Calculated properties

With HSE06-D3//r²SCAN+rVV10, we obtain for GeH₄ adsorbed on Si(100)-(2×1) with one OH and one H per dimer, all OH on the same side of the row (0.85 intact molecules per nm²) (remark: not checked against measurements) a ΔE_ads (negative means binding) of -0.32 eV. Calculations on CO adsorbed on bare α-Al2O3(0001) (coverage 0.73 per nm², intact) with RPA+rSE@PBEsol//r²SCAN+rVV10 yield a ΔE_ads (negative means binding) of -0.72 eV. Calculations on GaEt3 adsorbed on α-cristobalite SiO2(101) with 4.9 Si-CH3 per nm² (coverage 0.61 per nm², intact) with rev-vdW-DF2//r²SCAN+rVV10 (remark: not checked against measurements) yield a ΔE_ads (negative means binding) of -0.51 eV. With ωB97M-V//r²SCAN+rVV10, we obtain for HexSH adsorbed on hydroxylated monoclinic HfO2(-111), with 2.3 terminal OH and 2.3 bridging OH per nm² (0.76 intact molecules per nm²) (remark: not checked against measurements) a ΔE_ads (negative means binding) of -1.48 eV. Calculations on CF₂/hydroxylated β-Ga₂O₃(010) with terminal and bridging OH coverages of 5.8 and 5.8 nm⁻² respectively (0.73 intact molecules per nm²) with ωB97M-V//r²SCAN+rVV10 (remark: not checked against measurements; at best metastable, as a reacted form is lower in r2SCAN+rVV10; a bond of the surface opens) yield a ΔE_ads (negative means binding) of -1.56 eV. Calculations on W(CO)₆(ads) on surface-fluorinated wurtzite-structure ZnO(101̄0) with 11.9 F per 100 Å² (0.75 intact molecules per nm²) with rev-vdW-DF2//r²SCAN+rVV10 (remark: not checked against measurements; the surface is metastable, as it has a lower form) yield a ΔE_ads (negative means binding) of -0.45 eV. With r²SCAN+rVV10, we obtain for SiH2 adsorbed on bare Mo(110) (coverage 0.89 per nm², intact) (remark: this method missed its lab check; at best metastable, as a reacted form is lower in r2SCAN+rVV10) a ΔE_ads (negative means binding) of -4.84 eV. Calculations on NH₃* on mixed Ru/Si-terminated RuSi(110) (CsCl structure) with RPBE//rev-vdW-DF2 (remark: the same calculation in rev-vdW-DF2 missed its lab check) yield a binding energy to the surface (negative if bound) of -0.51 eV.